First-principles data

Calculations on Pb2AsTaO6 [Fm-3m] with r²SCAN yield a calculated bandgap energy of 1.19 eV. Calculations on HfZr2TiO8 [C222] (C222 order with 50% unlike pairs) with PBE0 yield a calculated bandgap energy of 5.31 eV.